First-principles data

With DFT-r2SCAN, we obtain for a Si dangling bond with three Si back-bonds in the near-interface region of Si(001) covered by HfO2 (at a depth of 0.7 Å in Si, measured from interface 2 between its lower (001) face and HfO2) (remark: one site in one model; one charge is only metastable; the same calculation in HSE06 failed its lab check) a +1/0 CTL with respect to the VBM of Si of -0.42 eV and a 0/-1 CTL with respect to the VBM of Si of -0.15 eV.
With RPBE on rescaled r2SCAN geometries, we obtain for an unsupported nanowire of diameter 1.33 nm with its axis along [111], made of cubic AlIr (Pm-3m, No. 221) (54-atom Al27Ir27 repeat unit) (remark: functionals differ widely on its moments; its moments gain little, and may vanish with more k-points) a Fermi-level DOS per atom of 0.661 states/(eV atom).
Calculations on t-phase ZrO2 (space group P42/nmc) (lattice-matched to the polar phase's (111) plane under -2% biaxial strain, in its own preferred orientation by energy) with DFT (LDA) (remark: not checked against measurements) yield a tr(ε∞)/3 of 5.60.
With ωB97M-V//ωB97X-D3(BJ), we obtain for the gas-phase dissociation Nb(NtBu)Br⁻ → Nb(NtBu) + Br⁻ (remark: not checked against measurements) a dissociation energy at 0 K of 2.34 eV.
Calculations on rutile TiO2–SiO2 with (100) superlattice ordering (stacking: 7/1 cation planes, applied stress: none, space group: P2/m, reference axes: ideal rutile cell) with DFT (LDA) (remark: the same calculation in r2SCAN+rVV10 missed its lab check; undoped rutile TiO2 comes out much too soft) yield a soft-mode frequency (E ∥ a) of 199 cm⁻¹, a b-axis soft-mode frequency of 175 cm⁻¹, a soft-mode frequency ωs in the c direction of 142 cm⁻¹, a soft-mode fraction of the ionic dielectric constant along a of 0.31, a proportion of the ionic dielectric response along b arising from the soft phonon of 0.34 and a soft-mode fraction of the ionic dielectric tensor component ε_ion,cc of 0.61.
Calculations on a H interstitial (H_{i}) in zinc-blende InP (F-43m, No. 216) (charge state +1, free-carrier scattering neglected, defect concentration 1 × 10²⁰ cm⁻³) with HSE06 (partly with r2SCAN force constants) + T-matrix and Boltzmann transport (remark: the same calculation in r2SCAN missed its lab check on dopants that give free carriers; the defect's scattering is probably a little low; rough, as an atom is too loosely held to be harmonic) yield a phonon heat conductivity at a temperature of 200 K of 31.8 W m-1 K-1, a phonon heat conductivity at a temperature of 400 K of 18.9 W m-1 K-1 and a phonon heat conductivity at a temperature of 600 K of 13.3 W m-1 K-1.
Calculations on SiH3F(ads) → SiH2F(ads) + H(ads) on the Mo(110) surface with harmonic transition-state theory on r2SCAN+rVV10//rev-vdW-DF2 (remark: the same calculation in rev-vdW-DF2 missed its lab check on barriers; it probably has a faster way to split) yield a log10(k1/s⁻¹), forward step, T = 200 °C of 12.8, a log10(k1/s⁻¹), forward step, T = 300 °C of 12.8, a log10(k1/s⁻¹), forward step, T = 400 °C of 12.8, a log10 of the reverse rate coefficient in s⁻¹ per surface site at 300 °C, for unit coverages of the reacting species of 8.3 and a log10 of the probability of reaction per surface impingement from the gas at 300 °C of 0.0.
With ωB97X-D3(BJ), we obtain for gaseous PBr3 (name: phosphorus tribromide) a zero-point vibrational energy of 0.104 eV.
Calculations on a Zn atom (bonded to 4 O at 1.87 to 2.24 Å) in amorphous InGaZnO4 of low density (5.24 g/cm³) (defect-free, quenched sample 1) with LAK on r2SCAN geometries (remark: such values missed their lab check; a learned potential made the glass) yield a C_Q (e²qQ/h) of ⁶⁷Zn of 30.3 MHz.
With r2SCAN+rVV10, we obtain for a Si atom (in ClSi; bonded to Cl, and to 3 Si of the surface) of reacted SiCl2 (split into ClSi (on Si) and Cl (on Si)) on clean Si(100)-p(2×2) with buckled dimers (adsorbate coverage of 0.85 per nm²) (remark: other products may be lower) a Si–Cl bond length of 2.07 angstrom, a shortest bond length Si-Si (to the surface) of 2.34 Å, a longest bond length Si-Si (to the surface) of 2.59 Å and a height h above the top non-H atom of the adsorbate-free slab of 0.9 angstrom.
With RPBE//rev-vdW-DF2, we obtain for acetylacetonate release SiH3OC(CH3)(CHC(CH3)(O))* → acac* + SiH3* on mixed Co/Si-terminated CoSi2(110) (acac: acetylacetonate) (remark: not checked against measurements; a lower, chelated state may have been missed) a ΔEr (each adsorbed species calculated separately) of -0.73 eV.
Calculations on a C vacancy near the interface of SiO2 on 4H-SiC(1-100) (in 4H-SiC, 5.6 Å from interface 1, site coordinated by 4 Si) with DFT-HSE06 (remark: one site in one model; this method missed its lab check) yield a vertical (+2 → +1) level relative to the valence band maximum of 4H-SiC of 1.88 eV, an energy gained by relaxing the defect in charge state +1 from the geometry of charge state +2 of 0.40 eV, a vertical (+1 → +2) level relative to the valence band maximum of 4H-SiC of 0.94 eV, an energy gained by relaxing the defect in charge state +2 from the geometry of charge state +1 of 0.54 eV and a 1D configuration coordinate offset ΔQ, charge states +2/+1 of 1.7 amu^½ Å.
With ωB97M-V without VV10//ωB97X-D3(BJ), we obtain for gaseous MgCl(OSiMe3) (name: chloro(trimethylsiloxo)magnesium) a dipole moment of 0.98 D.
Calculations on N(CH3)2 adsorbed on the Rh(111) surface with optB88-vdW//rev-vdW-DF2 (remark: the same calculation in rev-vdW-DF2 missed its lab check) yield a formation energy referenced to gas-phase CH4, NH3 and H2 of 1.10 eV.
With r2SCAN+rVV10, we obtain for Al_Hf point defect in suspended monolayer 1T-HfS2 (remark: depends on the cell's size; a carrier spreads over the cell; not checked against measurements) a formation energy when neutral (from fcc Al and hcp Hf) of 3.55 eV.
Calculations on LaIrGe3 (I4mm) (r2SCAN structure) with LAK + Boltzmann transport with a constant mean free path (remark: not checked against measurements) yield a transverse orbital magnetoresistance Δρ/ρ at Bλ = 100 T nm (averaged over three axes) of 0.72 %, a transverse orbital magnetoresistance Δρ/ρ at Bλ = 1000 T nm (averaged over three axes) of 28 %, a longitudinal Lorentz-force magnetoresistance Δρ/ρ0 (three-axis mean, B × mean free path = 100 T nm) of 0.34 % and a longitudinal Lorentz-force magnetoresistance Δρ/ρ0 (three-axis mean, B × mean free path = 1000 T nm) of 11 %.
Calculations on dissociative electron capture by gaseous CH2ClI to give CH2I⁻ and atomic chlorine with PBE0-D3(BJ)//ωB97X-D3(BJ) (remark: not checked against measurements) yield a thermodynamic energy threshold E_thr at 0 K of 2.35 eV.
Calculations on the oxidative attack of H2O2 on the Ge–Si bond of the Ge(SiH3)(OH)2–SiH3 cluster model of SiGe in water (microsolvated by 4 additional H2O, c(etchant) = 1 mol/L, oxidation in multiple steps) with LC-ωPBE-D3(BJ)/SMD//B3LYP-D4 (remark: this method missed its lab check; ωB97M-V's barriers for Ge and SiGe are far above those from measured etch rates) yield a Gibbs free energy barrier at 25 °C (largest rise from the reactants or any preceding minimum) of 123.0 kJ mol⁻¹ and a log10 of the pseudo-first-order Eyring rate constant per bond in s⁻¹ at 25 °C and 1 mol/L etchant of -8.8.
With RPBE, we obtain for Ti-for-Si substitution at the (131) twin interface in TiSi2 with the C54 structure (one antisite atom per 0.73 nm², with a the shortest axis and c the longest) (remark: not checked against measurements) a Rice-Wang embrittlement energy per antisite atom, negative if embrittling, antisite atom at the most stable site of either fracture surface of -0.04 eV.
Calculations on one N2 molecule in amorphous AlN (at one cell's lowest site, centred 2.19 Å from the nearest atom of the undisturbed glass, closest contact N to N 2.27 Å) with PBE0-D3(BJ) on r2SCAN+rVV10 geometries (remark: not checked against measurements; a learned potential made the glass; for the intact gas, which may also react with the glass; the gas is partly an ion, which semilocal DFT favours) yield an incorporation energy relative to the isolated gas species (negative if bound) of 3.01 eV.
With HSE06 (partly with r2SCAN force constants) + T-matrix and Boltzmann transport, we obtain for Sb at the As position (SbAs) in zinc-blende AlAs (F-43m, No. 216) (neutral, defect concentration 1 × 10²⁰ cm⁻³) (remark: the same calculation in r2SCAN missed its lab check) a lattice thermal conductivity reduction at room temperature of 48 % and a 1/κ_defective − 1/κ_pristine at room temperature of 9.3 m K/kW.
With DFT-r2SCAN, we obtain for an O atom (neighbours Zn at 1.97 Å (which has 4 O), Zn at 2.00 Å (4 O), In at 2.08 Å (5 O), In at 2.37 Å (5 O); 2.54 Å from the defect) at an O vacancy holding two H (charge 0; as two H on metals; the missing O was bonded to 3 In and 1 Zn; nearest metals In at 2.1 Å, Zn at 2.1 Å, In at 2.2 Å, In at 2.6 Å and Zn at 2.9 Å) in amorphous In-Zn oxide (In:Zn = 1:3) (remark: not checked against measurements; a learned potential made the glass; with the core hole its sign may differ) an O 1s XPS binding energy shift (initial-state approximation) referenced to the mean of all O sites in the defect-free film of 0.08 eV and an initial-state chemical shift of the O 1s XPS binding energy from the same atom's defect-free value of -0.38 eV.
With r2SCAN+rVV10, we obtain for the ligand transfer O* + Hacac → O-H* + acac*, which hands acac to a top Hf atom (originally bonded to 6 O) on HfO2(-111) (monoclinic phase, bare surface) (lateral cell area of 1.31 nm²) a bond length of the newly formed O–Hf bond in the product state of 2.17 angstrom and a bond length of the newly formed H–O bond in the product state of 0.96 angstrom.
With PBE0-D3(BJ)//ωB97X-D3(BJ), we obtain for the gas-phase reaction MoO2Br2 + SiH(OSiH3)3 → MoH(O)2Br + SiBr(OSiH3)3 (second reactant: a molecular model of a hydride; surface modeled: silica) (remark: not checked against measurements) a Δ‡H at 298 K (singlet PES, referenced to separated reactants) of 87.1 kJ mol⁻¹.
Calculations on an inhibitor layer of aniline (bound by aniline → C6H6N* + ½ H2) on pristine Co(0001) (A = 1.47 nm², θ = 0.7 molecules nm⁻²) with r2SCAN+rVV10 yield a projected vdW area of the molecules per unit surface area, overlaps counted once of 0.26, a diameter of the largest gap in the layer of 7.9 angstrom and a mean height of the topmost atoms of the molecules above the surface of 2.6 angstrom.
Calculations on a C atom (bonded to 3 H and Al) of intact adsorbed AlMe2Cl on bare RuAl(110) (coverage 1.00 per nm²) with r2SCAN on r2SCAN+rVV10 geometries (remark: at best metastable, as a reacted form is lower) yield a Bader atomic charge q(C) in the electronic ground state of -0.73 e, a QTAIM charge of C in the presence of the core hole, including the hole's charge of -1.37 e and a ΔN_Bader of the adsorbate (core-hole state minus ground state, overestimates charge transfer) of 0.56.
Calculations on a N interstitial (N_{i}) in cubic AlOs (Pm-3m, No. 221) (at 1 bar N2, assuming no compound formation) with PBEsol on rescaled r2SCAN geometries (remark: not checked against measurements) yield a log₁₀ ceq (dissolved N atoms per host atom, T = 100 °C) of -16.9, a log₁₀ ceq (dissolved N atoms per host atom, T = 400 °C) of -11.4 and a log₁₀ ceq (dissolved N atoms per host atom, T = 800 °C) of -8.7.
Calculations on the reaction Mo(N(CH3)2)N* → MoN* + N(CH3)2* on Mo/N-terminated β-Mo2N(001) with optB88-vdW//rev-vdW-DF2 (remark: this method puts whole depositions too far uphill) yield a ΔEr (each adsorbed species calculated separately) of 0.75 eV.
With r2SCAN+rVV10, we obtain for Ca/W co-substituted ZrO2 (monoclinic, P21/c) with cation fractions of 6.25% and 6.25%, respectively (fully relaxed Zr28Ca2W2O64 supercell, one special quasi-random structure) an effective coordination of Ca atoms of 6.7, a d_mean(Ca), bond length of 2.289 angstrom, an effective coordination of Zr atoms of 6.6, a d_mean(Zr), bond length of 2.139 angstrom, an effective coordination of W atoms of 6.3 and a d_mean(W), bond length of 1.972 angstrom.
Calculations on the gas-phase reaction CuCl(NH3) → CuCl + NH3 with ωB97M(2)//PBE0-D3(BJ) (remark: this method missed its lab check) yield a bond-breaking enthalpy at 298 K of 191.6 kJ mol⁻¹.
With a collision-limit estimate on CCSD(T)//PBE0-D3(BJ), we obtain for the gas-phase reaction MoO2(Me-amd)2 → MoO(Me-amd)2 + O (Me-amd: N,N'-dimethylacetamidinato) (remark: not checked against measurements) an upper-bound log10 k(p→∞) at 200 °C, with k in s⁻¹ of -38.2, an upper-bound log10 k(p→∞) at 300 °C, with k in s⁻¹ of -28.6 and an upper-bound log10 k(p→∞) at 400 °C, with k in s⁻¹ of -21.9.
With a collision-limit estimate on PBE0-D3(BJ) with Lindemann falloff, we obtain for the gas-phase reaction Al(N(CH3)2)(CH3)2 → Al(CH3N)(CH3)2 + CH3 (remark: not checked against measurements) a log10(k_max / s⁻¹) at 300 °C in 100 Pa N2, with k_max an upper bound on the rate constant of -12.5.